ZrI$_{2}$ on the Al-terminated (110) surface of D0₂₃ ZrAl$_{3}$
functional: rev-vdW-DF2
d(Zr_ads–Al_surf), shortest: 2.78 Å
d(I_ads–Al_surf), shortest: 3.04 Å
r$_{max}$(Zr–I), adsorbate-internal bonds: 2.82 Å